{"compound": "MgSc2In", "space_group": "Pmmm", "system": "(110) surface, 10.3 Å film", "method": "SG4", "density of states N(E) averaged over approximately EF ± 0.2 eV [states/eV per atom]": 1.326}
{"compound": "orthorhombic Fe4Co", "space_group": "Fmmm, No. 69", "system": "(010)-oriented surface, 4.0 Å thick", "method": "hybrid DFT (HSE06)", "density of states N(E) averaged over approximately EF ± 0.2 eV [states/eV per atom]": 0.457, "maximum site-projected spin moment [Bohr magnetons]": 3.144}